Calculated properties

At the r²SCAN level, a Zn atom (bonded to 4 O; 3.16 Å from the defect) at interstitial H (charge -1; as a hydroxyl; nearest metals Zn at 2.4 Å, Zn at 2.5 Å, Ga at 2.5 Å, Zn at 2.9 Å and Zn at 3.1 Å) in melt-quenched amorphous InGaZnO4 (quench rate 270 K/ps) (remark: not checked against measurements; a learned potential made the glass; metals trap two of the electrons, and in HSE06 such forms are almost never as stable as charge +1; without the cell's charged background, about 0.2 eV higher per unit of positive charge; with the core hole its sign may differ) shows an initial-state ΔBE(Zn 1s) vs. the Zn mean in the defect-free film of -0.14 eV and a Zn 1s binding energy shift in the initial-state approximation, relative to the same atom without the defect of 0.15 eV.
At the RPBE on rescaled PBEsol geometries level, the step along [0001] on the (10-10) surface of Ru (space group P63/mmc) (unreconstructed, terrace ending in a close pair of planes, one layer high, from the vicinal (6-1-50) surface with terraces 14.8 Å wide, lowest-energy edge termination in PBEsol, whose least coordinated atom is Ru with 7 neighbours) (remark: such dipoles came out smaller than the few measured ones) shows a step dipole moment per repeat unit (positive when it reduces the work function) of 0.216 D.
According to HISS, the antimony–vacancy pair (Sb_Ge–v_Ge) in germanium (Ge) (total spin moment of 2 μB in the -1 charge state and 1 μB in the -2 charge state) (remark: the spin is unsure; from an extrapolated curve; such barriers missed their lab check, and real ones can be far lower) has an electron capture barrier Eb (classical, CCD, initial charge state q = -1) of 0.27 eV and a hole capture barrier Eb (classical, CCD, initial charge state q = -2) of 0.52 eV.
At the r2SCAN+rVV10 level, a single CO molecule on a free-standing h-BN monolayer with a pore formed by removing one six-membered ring and passivating each of the 6 edge atoms with one H (at the transition state for permeation) shows a maximum guest harmonic frequency in the rigid-sheet approximation of 2117 cm⁻¹, a 2nd highest harmonic vibrational frequency of the guest (sheet fixed) of 220 cm⁻¹, a 3rd highest harmonic normal-mode frequency of the guest with all host atoms frozen of 216 cm⁻¹, a 4th highest harmonic vibrational frequency of the guest with the sheet fixed of 178 cm⁻¹ and a 5th highest harmonic vibrational frequency of the guest with the sheet fixed of 133 cm⁻¹.
At the HISS level, O vacancy near the amorphous Al2O3/amorphous InGaZn4O7 interface (0.7 Å into the amorphous Al2O3 from interface 1, total charge +2, reaction: H in the O vacancy + H on a nearby anion → the vacancy + H2) (remark: one path at one site in one model; the H2 is bound to the site; the reactants have a lower arrangement; not checked against measurements) shows an energy barrier from the initial state to the transition state of 0.02 eV and a reaction energy ΔEr (EFS − EIS) of -0.72 eV.
According to HSE, the iron interstitial in elemental silicon (Si) (charge 0, spin 1, about Td symmetry, nucleus: Si with 4 Si at 2.35 to 2.36 Å, 4.72 Å from the atom with the most spin, mean of 4 alike) (remark: the isotropic part lacks core polarization) has a ²⁹Si HFC Axx (principal value of smallest magnitude) of 0.50 MHz, a ²⁹Si principal hyperfine coupling constant (intermediate in magnitude) of 1.16 MHz and a silicon-29 hyperfine interaction along the principal axis of strongest coupling of 1.16 MHz.
At the LDA on r2SCAN+rVV10 geometries level, free-standing wz-AlN(11-20) (bulk space group P6_3mc, thickness of 10 cation layers) (NH3 coverage of 1 per 27 Å² on each side) (remark: not checked against measurements; sensitive to the arrangement of H) shows a magnitude of the vacuum-level step across the film of 0.00 eV.
According to HSE, antimony on the aluminum site in alpha-aluminum(III) oxide (space group R-3c, rhombohedral) (charge +1, spin 1/2, about C3 symmetry, nucleus: Al with 6 O at 1.83 to 2.03 Å, 2.86 Å from the atom with the most spin) (remark: this charge is never the stable one; the isotropic part lacks core polarization) has a principal ²⁷Al hyperfine coupling of smallest magnitude of -1.82 MHz, a principal ²⁷Al hyperfine coupling of second-largest magnitude of -2.85 MHz and an aluminum-27 A-tensor principal value with the largest magnitude of -2.85 MHz.
According to optB86b-vdW on r2SCAN geometries, Au in solid solution in tungsten mononitride (WN) (space group Pm-3m, cubic) (chemical potentials bounded by the elemental phases or spontaneous vacancy formation, competing compounds not considered) (remark: not checked against measurements) has an equilibrium interstitial diffusion activation energy Q in the W-rich limit, measured from its lowest-energy site of 4.31 eV and an equilibrium interstitial diffusion activation energy Q in the N-rich limit, measured from its lowest-energy site of 4.66 eV.
According to rev-vdW-DF2 on r2SCAN+rVV10 geometries, the reaction Nb-O + H2O → Nb-OH + H-O of one molecule with one Nb-O bond in Nb2O5 glass (attack at Nb 5-fold coordinated by O, leaving O 2-fold coordinated by Nb with a 110° bond angle, one 1.86 Å bond chosen for low TS and product energies) (remark: barely checked against measurements; a learned potential made the glass; other bonds change too; probably about 0.2 eV too low, to judge by coupled cluster on molecules; the search is unsure in glasses with a metal; the attacked bond doesn't fully break; counted from a lower form of the glass) has an ETS (vs. free gas + empty glass) of -0.23 eV.
According to GGA-PBEsol, Mg-substituted ZnO in the rocksalt structure (Mg cation-site fraction 75%) (fully relaxed, single Mg36Zn12O48 SQS) (remark: not checked against measurements) has a lattice parameter a of 4.228 Å.
At the PBEsol with a finer k-mesh on r2SCAN+rVV10 geometries level, a zero-bias MIM junction of FE Hf0.5Zr0.5O2(111) (Pca2_1) with Ru(0001) on both sides (6 cation planes thick, ordered alloy, hcp Ru strained to fit the film, abrupt single-domain model, polarization counted from cubic fluorite, polarized from bottom to top, with one O vacancy just under cation plane 3 from the bottom (by its place in the cubic fluorite), on a site that is fourfold in the bulk, one per 45 Å², neutral cell) (remark: not checked against measurements) shows a vacancy creation energy referred to O2 at 0 K, with no correction of 6.07 eV.
At the ωB97X-D3(BJ) level, gaseous BH(PH3)⁺ (doublet, cation of: hydrido(phosphine)boron) shows a zero-point vibrational energy of 1.007 eV, a lowest normal-mode frequency (harmonic) of 153 cm⁻¹ and a largest harmonic wavenumber of 2783 cm⁻¹.
According to PBEsol + Boltzmann transport with a constant mean free path, Heusler GaNi2Sc (relaxed using the r2SCAN functional) (remark: the same calculation in r2SCAN missed its lab check) has an ordinary low-field Hall coefficient RH at 295 K (negative for electrons) of 1.08 ×10⁻¹⁰ m³/C.
According to a collision-limit estimate on CCSD(T)//PBE0-D3(BJ), the gas-phase reaction TiCl3Br → TiCl2Br + Cl (remark: not checked against measurements) has an upper limit of log10 k∞ (k∞ in s⁻¹) at 200 °C of -24.0, an upper limit of log10 k∞ (k∞ in s⁻¹) at 300 °C of -16.8 and an upper limit of log10 k∞ (k∞ in s⁻¹) at 400 °C of -11.8.
According to RPBE//r2SCAN+rVV10, the removal of one surface atom as MoCl4(g) on Mo(110) + 4.8 Cl/nm² (adsorbed on the bare surface) (0.84 nm² supercell) (remark: not checked against measurements; an upper bound) has an E_removal (easiest site found, any ligands from the surface) of 7.20 eV.
According to r²SCAN, a suspended (111)-oriented film, 3.01 nm in thickness, of rhodium aluminide (RhAl) (space group Pm-3m, cubic) (35-atomic-layer slab, Al termination on both surfaces, 300 K, current ∥ [10-1], atomic-sphere projection) has a relative surface-state contribution to the ballistic conductance (states with over 75% weight within 5 Å of the surface) of 2 %.
According to r2SCAN ΔSCF, an aluminum–hydrogen defect pair (Al_Hf–H_i) in hafnium zirconate (HfZrO4) (space group Pc, monoclinic) (polar orthorhombic phase, Hf and Zr in alternate (001) planes, charge 0, atom: O with 1 H at 0.98 Å, 1 Al at 1.97 Å, 1 Hf at 2.42 Å and 1 Zr at 2.43 Å, 1.0 Å from the defect) (remark: such values missed their lab check) has an O 1s core-level shift relative to the same site in the perfect crystal of 1.80 eV, an O 1s XPS chemical shift vs. the mean of all oxygen sites in the defect-free crystal of 1.58 eV, an O 1s BE shift due to initial-state effects, relative to the same lattice site in the pristine bulk of 1.09 eV and a final-state contribution to the O 1s core-level shift relative to the same site in the perfect crystal of 0.71 eV.
At the r²SCAN level, an In atom (neighbours O at 2.20, 2.22, 2.26, 2.28, 2.29, 2.30 and 2.50 Å; nearest metal In at 3.10 Å; 4.39 Å from the defect) at an O vacancy (charge +1; the missing O was bonded to 3 In; nearest metals In at 2.0 Å, In at 2.1 Å, In at 2.3 Å, In at 3.3 Å and Ga at 3.6 Å) in a-In–Ga–Zn–O with cation ratio In:Ga:Zn = 3:1:1 (remark: a learned potential made the glass; it may ionize in a larger cell; this form is never the stable one in HSE06) shows a Ns↑ − Ns↓ in the atom's PAW sphere of 0.006 electrons, a p spin population ρp inside the atom's PAW sphere of 0.000 electrons and a d contribution to the atomic spin moment inside the PAW sphere of 0.000 electrons.
At the HSE06+rVV10 on r2SCAN+rVV10 geometries level, individual Mn atom on free-standing graphene with a pore-6 defect (six atoms of one ring removed) and 6 N substitutionals on the rim sites (remark: the same calculation in r2SCAN+rVV10 missed its lab check) shows a binding energy at the global-minimum site with respect to the free atom, positive if bound of 4.10 eV and an energy relative to an adatom on the pristine sheet at its deepest site of -4.06 eV.
According to r2SCAN on r2SCAN+rVV10 geometries, the reaction Si-F + HCl → Si-Cl + HF of one molecule with one Si-F bond in Si36F8O68 model of FSG (SiOF) containing 7 atom % F (one representative scissile bond of 1.57 Å, first coordination shells: 1 F and 3 O around the attacked Si, 1 Si around the leaving F) (remark: the same calculation in r2SCAN+rVV10 missed its lab check on reaction energies; the glass is a bond-switching model) has an E(reacted glass) + E(gas-phase by-product) − E(pristine glass) − E(gas-phase reactant) of 0.77 eV.
At the r2SCAN+rVV10 on r2SCAN geometries level, one impact of a neutral 50 eV Ne atom on pristine monoclinic HfO2(-111) (incident along the normal, aimed at a point 0.1 Å from the highest Hf atom, on a line that passes 1.69 Å from O at the top and 0.10 Å from Hf 0.9 Å below the top, slab at 0 K) (remark: not checked against measurements; the pseudopotentials make the closest collision's repulsion too high; one trajectory, not a mean; too near zero to tell its sign) shows a net impact-induced energy change after slab relaxation, counting departed species at rest and taking the unimpacted slab plus free projectile as zero of 0.14 eV.
According to B2GP-PLYP-D3(BJ)//ωB97X-D3(BJ), the gas-phase dissociative electron attachment e⁻ + WHF5 → WF5 + H⁻ (remark: not checked against measurements) has a 0 K thermochemical limit for the reaction of 1.44 eV.
At the r2SCAN molecular dynamics level, one impact of a neutral 25 eV Cl atom on rearranged form of amorphous SiO2 with F (incident along the normal, on a line that passes 0.56 Å from F 1.4 Å below the top and 0.92 Å from Si 2.3 Å below the top, slab at 0 K, depths below the host's highest atom, negative above it) (remark: one trajectory, not a mean; a learned potential made the glass) shows a nearest-neighbor distance dNN of the projectile at 0.8 fs of 3.24 Å, a nearest-neighbor distance dNN of the projectile at 6.2 fs of 2.62 Å, a nearest-neighbor distance dNN of the projectile at 11.6 fs of 2.01 Å, a nearest-neighbor distance dNN of the projectile at 17.3 fs of 1.50 Å, a nearest-neighbor distance dNN of the projectile at 20.3 fs of 1.42 Å and a nearest-neighbor distance dNN of the projectile at 26 fs of 1.73 Å.